CaCu5 [P6/mmm] | PBEsol (remark: not checked against measurements) | Fermi surface area summed over both spins: 32.8 Å⁻² | mean Fermi velocity: 8.09 ×10⁵ m/s | density of states at the Fermi level: 0.389 states/(eV atom)